Simulation summary

Calculations on aluminum niobate (No. 13) with HISS yield an electron band mass of 1.26 mₑ.

With HISS, we obtain for In1 La1 Mg1 Zn2 (No. 119) a calculated band-gap energy of 0.00 eV.

With SevenNet-l3i5 (machine-learned potential), we obtain for Ca1 Sn1 Te2 (No. 123) a G<sub>H</sub> of 17.83 GPa, an E<sub>Hill</sub> of 45.34 GPa, an elastic stiffness coefficient c<sub>11</sub> of 56.77 GPa, an elastic stiffness coefficient c<sub>12</sub> of 32.16 GPa, an elastic stiffness coefficient c<sub>13</sub> of 9.78 GPa and an elastic stiffness coefficient c<sub>33</sub> of 80.27 GPa.

With HSE06+BSE, we obtain for ordered Ga<sub>0.25</sub>Al<sub>0.75</sub>N (No. 215) an index of refraction at 589 nm (excitons included) of 2.255.

With HSE12, we obtain for Al2 Ga3 Ru1 (No. 166) a calculated band-gap energy of 0.00 eV.

With DFT-HSE06, we obtain for La1 Mo2 O12 Y5 (No. 1) an average volume per atom of 14.4 Å^3/atom.

With DFT-PBEsol, we obtain for Mo1 Zn5 (No. 65) a crystallographic density D<sub>x</sub> of 8.455 g/cc, a mean NN distance of 2.654 angstrom, a lattice constant a of 3.760 angstrom, a cell length b of 11.51 angstrom, a lattice parameter c of 3.840 angstrom and an average nearest-neighbor distance at the 12-coordinate Zn site of 2.694 angstrom.

With DFT-r2SCAN, we obtain for ordered Hf<sub>0.5</sub>Zr<sub>0.5</sub>Ge (No. 166) (with the lattice vectors of HfTiGe<sub>2</sub>) an average DOS within approximately ±0.2 eV of the Fermi level of 0.201 states/eV per atom, an average v<sub>F</sub> of 5.299 10⁵ m/s, a ħω_p (directional average) of 2.900 eV, a bare in-plane plasma frequency ω<sub>p</sub>,ab of 2.796 eV, a Drude plasma frequency for light polarized along c of 3.099 eV and a directionally averaged resistivity–mean free path product of 34.44 10⁻¹⁶ Ω m².

Calculations on Ca1 Cd2 Cs2 Te4 (No. 12) with DFT-PBEsol yield a calculated band-gap energy of 1.52 eV.

With GAM, we obtain for As1 Ga6 P2 Sb3 (No. 156) (uniaxial [0001] strain of +3.6%) a ΔE vs. the undeformed cell of 10.54 meV/atom and a uniaxial stress (+ tensile, − compressive) of 3.535 GPa.

Calculations on Al1 In1 S3 (No. 160) with PET-OMat-S+D3(BJ) (machine-learned potential) yield an elastic stiffness coefficient c<sub>44</sub> of 11.89 GPa and a VRH Poisson's ratio of 0.294.

Calculations on YAlO3 (Pnma) (at 3 GPa) with DFT-HSE06 yield a calculated minimum direct energy gap of 7.403 eV.